Compound; Space group; Case; Functional; Volume [Å³ per atom]
YCuSnSe2S; Cc; -1.2% biaxial strain parallel to (100); r2SCAN+rVV10; 23
Ta4Rh3Au; I4/mmm; -; HSE; 16
RuPtO4; Cmmm; at a pressure of 4 GPa; SevenNet-0 (machine-learned potential); 11
SnSi7; P-4m2; -; rSCAN; 22
LaIrPoO6; P312; -; Hartree-Fock; 15
Hf2Ti2O; P4/mmm; +1% strain applied along the [110] axis; r²SCAN; 16
Ga2AlN3; I-4m2; -1.5% biaxial strain parallel to (110); GGA-PBEsol; 11
ordered Cd0.25Hg0.5Zn0.25S; Cm; -1% strain applied along the [100] axis; PET-OMat-S (machine-learned potential); 25
wurtzite MgSe; P63mc; -; GGA-PBEsol; 26
Cs2AgSb; Cmcm; -; Hartree-Fock; 51
GeCl2; Pnma; -; HSE06+D3; 32
BeHg3TeS3; R3m; -; MACE-MPA-0 (machine-learned potential); 26